DFT results

| compound | space group | system | method | remark | result |
|---|---|---|---|---|---|
| intermetallic Hf2Pd3In | No. 164 | magnesium-on-indium substitution, 1 in 6 | r²SCAN+SOC | - | N(E) within ~0.4 eV of E_F 0.577 states/eV per atom |
| intermetallic SrAu2Zn2 | No. 139 | cadmium-on-zinc substitution, 10% Cd | HSE06 | - | N(E) within ~0.4 eV of E_F 0.358 states/eV per atom |
| intermetallic Ca3Pt4Zn7 | No. 2 | cadmium-on-zinc substitution (next to 3 Pt and 5 Zn), 1 in 14 | PBEsol | - | N(E) within ~0.4 eV of E_F 0.381 states/eV per atom |
| Ta5Si3 (pentatantalum trisilicide) | No. 69 | iron-on-silicon substitution (10-fold site), 1 in 12 | HSE03 | - | N(E) within ~0.4 eV of E_F 0.284 states/eV per atom; spin polarisation near the Fermi level -11.92 %; cell spin magnetic moment 3.22 μB; maximum local spin moment 3.173 μB |
| niobium silicide (Nb5Si4) | No. 193 | lead-on-silicon substitution (8-fold site), 1 in 16 | SG4 | - | N(E) within ~0.4 eV of E_F 0.585 states/eV per atom |
| Sc4SbTe3 | No. 65 | tin-on-antimony substitution, 1 in 4 | HSE12 | - | N(E) within ~0.4 eV of E_F 0.472 states/eV per atom |
| Ti6Cr2C3N5 | No. 1 | phosphorus-on-nitrogen substitution (site 4 of 5), 1 in 10 | PBEsol | - | N(E) within ~0.4 eV of E_F 0.368 states/eV per atom; spin polarisation near the Fermi level -0.94 %; cell spin magnetic moment 7.048 μB; maximum local spin moment 1.800 μB |
| intermetallic Y3Pd2Ga | No. 123 | - | HSE06 | - | N(E) within ~0.4 eV of E_F 0.479 states/eV per atom |
| calcium lanthanum aluminum silicide (CaLaAl2Si2) | No. 164 | neutral missing calcium atom, 24-atom cell | GAM | doubtful: it relaxed to a cell whose proportions differ from the given one's by over 8% | N(E) within ~0.4 eV of E_F 0.532 states/eV per atom |
| ScZrTiAl | P4/nmm | neutral Zr-on-Ti antisite, 32-atom cell | HISS | - | N(E) within ~0.4 eV of E_F 0.690 states/eV per atom |
| intermetallic BaAg7Zn5 | No. 8 | gold-on-silver substitution (next to 6 Ag, 2 Ba and 4 Zn), 1 in 14 | r2SCAN | - | N(E) within ~0.4 eV of E_F 0.351 states/eV per atom |
| magnesium platinum arsenide (MgPtAs) | No. 216 | neutral missing magnesium atom, 48-atom cell | mBEEF | - | N(E) within ~0.4 eV of E_F 0.396 states/eV per atom |